Q: What does rev-vdW-DF2 give for CH3NHCH(ads) → CH3NHC(ads) + H(ads) on the Ru(0001) surface (remark: not checked against measurements)?
A: The ΔEr (each adsorbed species calculated separately) is -0.63 eV.

Q: What does r2SCAN meta-GGA give for an In atom (bonded to 5 O; 3.75 Å from the defect) at an O vacancy (charge +2; the missing O was bonded to 1 In and 4 Zn; nearest metals Zn at 2.0 Å, Zn at 2.0 Å, In at 2.3 Å, Zn at 2.8 Å and Zn at 2.9 Å) in amorphous In-Zn-O with In:Zn = 1:3 (remark: not checked against measurements; a learned potential made the glass; without the cell's charged background, about 0.2 eV higher per unit of positive charge; with the core hole its sign may differ)?
A: The initial-state indium 1s core-electron binding energy minus its mean value in the film without defects is 0.32 eV and the initial-state chemical shift of the In 1s XPS binding energy from the same atom's defect-free value is -0.06 eV.